r²SCAN with semicore states predicts that an O atom (bonded to 3 In, 1 Ga and 1 Zn at 2.09 to 2.29 Å) in amorphous In-Ga-Zn oxide (In:Ga:Zn = 3:1:1) (defect-free, quenched sample 7) (remark: such values missed their lab check; a learned potential made the glass) has a NQCC C_Q for ¹⁷O of 1.40 MHz.